The (111) surface of Ge-I (13.3 Å layer with hydrogen surface passivation) was studied in r²SCAN (remark: doubtful: it includes the strain energy of another functional's geometry), where its E_surf with the bulk solid and H₂ molecules as reference states equals 0.291 J m-2.